Q: What does harmonic transition-state theory on optB88-vdW//rev-vdW-DF2 give for the surface reaction Al(N(CH3)2)3(ads) + CoCl2(ads) → Al(N(CH3)2)3Cl(ads) + CoCl(ads) on Al/Co-terminated CoAl(110) (remark: the same calculation in rev-vdW-DF2 missed its lab check on barriers; the program warned about an electronic state; the barrier may be far too high, as the path may not begin at the reactant's lowest pose)?
A: The log10 of the backward rate constant in s⁻¹ (300 °C, per site at unit coverages) is 2.0.

Q: What does harmonic transition-state theory on rev-vdW-DF2 give for the reaction CH3C(CH3)NC* → CH3C(CH2)NC* + H* on Ni/Si-terminated NiSi(111) precovered with 13.0 Si per nm² (1.16 nm² cell) (remark: this method missed its lab check on clean surfaces' barriers; the surface itself rearranges)?
A: The log10 of the backward rate constant in s⁻¹ (300 °C, per site at unit coverages) is 4.5.

Q: What does harmonic transition-state theory on r²SCAN+rVV10//rev-vdW-DF2 give for Rh(c-CCHCHCHCH)(CO)2* → Rh(CO)2* + c-CCHCHCHCH* on Rh(111) (remark: the same calculation in rev-vdW-DF2 missed its lab check on barriers; the saddle has no imaginary mode on a rigid slab; the slab's lower magnetic state isn't used)?
A: The log10 of the backward rate constant in s⁻¹ (300 °C, per site at unit coverages) is 11.9.

Task: estimate the harmonic transition-state theory on r²SCAN+rVV10//rev-vdW-DF2 result for loss of one H atom from adsorbed CF3CHCHC(CF3)O to the surface, forming CF3CCHC(CF3)O* and H*, on Al-terminated CuAl2(001) (θ phase) (remark: the same calculation in rev-vdW-DF2 missed its lab check on barriers; the surface itself rearranges).
Answer: log10 of the backward rate constant in s⁻¹ (300 °C, per site at unit coverages) 6.7

Task: estimate the harmonic transition-state theory on optB88-vdW//rev-vdW-DF2 result for the reaction Mo(N(CH3)2)(NH3)* → Mo(N(CH3)2)* + NH3* on Mo/N-terminated β-Mo2N(001) (remark: the same calculation in rev-vdW-DF2 missed its lab check on barriers; the program warned about an electronic state).
Answer: log10 of the backward rate constant in s⁻¹ (300 °C, per site at unit coverages) 7.2

Q: What does harmonic transition-state theory on r²SCAN+rVV10//rev-vdW-DF2 give for the reaction TaBr4* → TaBr3* + Br* on Si-terminated TaSi2(10-12) (remark: the same calculation in rev-vdW-DF2 missed its lab check on barriers; the surface itself rearranges)?
A: The log10 of the backward rate constant in s⁻¹ (300 °C, per site at unit coverages) is 5.3.

Q: What does harmonic transition-state theory on RPBE//rev-vdW-DF2 give for the elementary step Al(CH3)3* → Al(CH3)2* + CH3* over the Al/Ni termination of NiAl(110) after deposition of 12.8 Al atoms per nm² (slab cell with a surface area of 0.94 nm²) (remark: an adsorbed state may be short-lived; the surface itself rearranges; no saddle, as the path falls straight to the products; may be too fast, as any rise to the separated fragments isn't counted; a reactant or product has no intact minimum)?
A: The log10 of the backward rate constant in s⁻¹ (300 °C, per site at unit coverages) is 8.9.

Q: What does harmonic transition-state theory on RPBE//rev-vdW-DF2 give for the surface step Mo(C2H5)Cl3* + H* → MoCl3* + C2H6* on the (110) face of molybdenum (remark: further bonds break past the saddle)?
A: The log10 of the backward rate constant in s⁻¹ (300 °C, per site at unit coverages) is 7.8.